Calculated properties

At the HSE06 level, Lu2WO6 [No. 121] shows a density of 8.503 g/cm3, a mean NN distance of 1.977 Å, a cell parameter a of 4.026 Å, a cell length c of 15.18 Å and an average distance from the W site to its 4 nearest neighbors of 1.769 Å. At the PBEsol level, HgAlGaSe2 [No. 12] shows a density of 5.701 g/cm3, a mean NN distance of 2.693 Å, a cell parameter a of 22.15 Å, a lattice parameter b of 3.728 Å, a cell length c of 6.453 Å and a lattice angle β of the conventional cell of 95.55 degrees. At the r2SCAN level, BaSrSn [No. 216] shows a density of 4.091 g/cm3, a mean NN distance of 3.565 Å, a cell parameter a of 8.233 Å and an average distance from the Sn site to its 8 nearest neighbors of 3.565 Å. At the r2SCAN level, Mg3PBr3 [No. 6] shows a density of 2.727 g/cm3, a mean NN distance of 2.506 Å, a cell parameter a of 6.799 Å, a lattice parameter b of 4.256 Å, a cell length c of 7.230 Å and a lattice angle β of the conventional cell of 90.10 degrees. At the r2SCAN level, Ta2RuCN2 [Pm] shows a density of 12.14 g/cm3, a mean NN distance of 2.022 Å, a cell parameter a of 5.032 Å, a lattice parameter b of 2.923 Å, a cell length c of 5.261 Å and a lattice angle β of the conventional cell of 117.2 degrees. At the r2SCAN level, Ca2AgZn2 [No. 71] shows a density of 4.611 g/cm3, a mean NN distance of 2.825 Å, a cell parameter a of 4.681 Å, a lattice parameter b of 5.204 Å, a cell length c of 9.425 Å and an average distance from the Ag site to its 4 nearest neighbors of 2.693 Å. According to r2SCAN, Hf2WSb [No. 123] has a density of 13.89 g/cm3, a mean NN distance of 2.952 Å, a cell parameter a of 3.589 Å, a cell length c of 6.149 Å and an average distance from the W site to its 10 nearest neighbors of 2.964 Å. According to r2SCAN, Ga5Al3As8 [No. 160] has a density of 4.684 g/cm3, a mean NN distance of 2.454 Å, a cell parameter a of 4.011 Å, a cell length c of 78.56 Å and an average distance from the As site to its 4 nearest neighbors of 2.456 Å. According to r2SCAN, ZnO [F-43m] (+0.8% biaxial strain in the (110) plane) has a density of 5.641 g/cm3, a mean NN distance of 1.981 Å, a smallest first-neighbour distance of zinc of 1.981 Å, a longest Zn–neighbour distance in the first coordination sphere of 1.982 Å and an out-of-plane strain ε⊥ for the (110) orientation of -0.791 %. In experiments on unstrained ZnO (zincite, P63mc), the density is 5.68 g/cm³ (from specific gravity). According to r2SCAN, HfZr3O8 [No. 10] has a density of 6.277 g/cm3, a mean NN distance of 2.098 Å, a cell parameter a of 4.860 Å, a lattice parameter b of 3.248 Å, a cell length c of 9.722 Å and a lattice angle β of the conventional cell of 90.06 degrees. According to rVV10, MoVS4 [No. 10] has a density of 4.234 g/cm3, a mean NN distance of 2.393 Å, a cell parameter a of 5.622 Å, a lattice parameter b of 3.244 Å, a cell length c of 5.916 Å and a lattice angle β of the conventional cell of 90.03 degrees. According to PBEsol, LiPd2Cu9 [P-3m1] has a density of 9.128 g/cm3, a mean NN distance of 2.555 Å, a cell parameter a of 5.137 Å, a cell length c of 6.303 Å, an average bond length from Pd to its 12 closest atoms of 2.573 Å and an average bond length from Li to its 12 closest atoms of 2.564 Å. At the HSE06 level, InPO2S2 [No. 1] shows a density of 3.034 g/cm3, a mean NN distance of 1.788 Å, a cell parameter a of 5.445 Å, a lattice parameter b of 5.617 Å, a cell length c of 5.670 Å and an average distance from the In site to its 2 nearest neighbors of 2.077 Å. According to HSE06, AlAsO4 [No. 227] has a density of 4.410 g/cm3, a mean NN distance of 1.687 Å, a cell parameter a of 7.935 Å and an average bond length from As to its 4 closest atoms of 1.671 Å. Experiment gives AlAsO4 (trigonal, P3121) a density of 3.25 g/cm³ (298 K). At the r2SCAN level, Sn3SiO8 [No. 71] shows a density of 6.462 g/cm3, a mean NN distance of 1.899 Å, a cell parameter a of 6.139 Å, a lattice parameter b of 6.540 Å, a cell length c of 6.557 Å and an average distance from the Si site to its 6 nearest neighbors of 1.840 Å. According to HSE06, ZnInAlSeS3 [No. 1] has a density of 3.811 g/cm3, a mean NN distance of 2.323 Å, a cell parameter a of 5.618 Å, a lattice parameter b of 5.614 Å, a cell length c of 6.540 Å and an average bond length from S to its 3 closest atoms of 2.367 Å. According to r2SCAN, CSi3Ge4 [No. 156] has a density of 4.230 g/cm3, a mean NN distance of 2.225 Å, a cell parameter a of 3.759 Å, a cell length c of 12.41 Å and an average distance from the C site to its 4 nearest neighbors of 2.169 Å. According to r2SCAN+D3(BJ), WOCl4 [No. 2] has a density of 3.926 g/cm3, a mean NN distance of 2.090 Å, a cell parameter a of 6.149 Å, a lattice parameter b of 6.970 Å, a cell length c of 7.308 Å and a mean distance between the O site and its first-shell neighbors of 1.672 Å. Measurements on WOCl4 (tetragonal, I4) find a density of 3.95 g/cm³. At the r2SCAN level, V4MoW3 [Fmmm] shows a density of 12.14 g/cm3, a mean NN distance of 2.628 Å, a cell parameter a of 6.175 Å, a lattice parameter b of 8.509 Å, a cell length c of 8.864 Å and an average bond length from Mo to its 8 closest atoms of 2.665 Å. According to r2SCAN, NiP [No. 63] has a density of 6.148 g/cm3, a mean NN distance of 2.267 Å, a cell parameter a of 3.235 Å, a lattice parameter b of 9.554 Å, a cell length c of 3.135 Å and an average distance from the P site to its 2 nearest neighbors of 2.284 Å. At the r2SCAN+D3(BJ) level, NbTe2Cl2 [No. 12] shows a density of 5.012 g/cm3, a mean NN distance of 2.627 Å, a cell parameter a of 6.483 Å, a lattice parameter b of 11.97 Å, a cell length c of 7.810 Å and a lattice angle β of the conventional cell of 113.6 degrees. According to PBEsol, Ba3MoSe6 [No. 12] has a density of 5.538 g/cm3, a mean NN distance of 2.705 Å, a cell parameter a of 12.35 Å, a lattice parameter b of 6.645 Å, a cell length c of 8.325 Å and a lattice angle β of the conventional cell of 120.5 degrees. According to r2SCAN, TaRuAgCu [No. 47] has a density of 12.67 g/cm3, a mean NN distance of 2.595 Å, a cell parameter a of 3.569 Å, a lattice parameter b of 3.767 Å, a cell length c of 4.420 Å and an average distance from the Ag site to its 12 nearest neighbors of 2.780 Å. According to HSE06, nitratine (NaNO3) has a density of 2.222 g/cm3, a mean NN distance of 1.477 Å, a cell parameter a of 5.099 Å, a cell length c of 16.92 Å and an average distance from the Na site to its 6 nearest neighbors of 2.423 Å. In the lab, it shows a density of 2.3 g/cm³ (soda nitre) and a = 5.07, c = 16.82 Å (calcite type, 298 K).